DFT results

We ran MACE-MPA-0 (machine-learned potential) on HfSnO4 (Pnc2, orthorhombic) and found that its energy of mixing from SnO2 and HfO2 in the Pbcn structure is 30.80 meV/atom.